Simulation summary

1. NbRhNi [Amm2]: r²SCAN+rVV10 N(E) within ~0.2 eV of EF 0.572 states/eV per atom
2. Sc2MoAl3 [R-3m, No. 166], Nb_Sc, 1 in every 16 substituted: GAM (remark: doubtful: it includes the strain energy of another functional's geometry) substitution energy E_sub 0.20 eV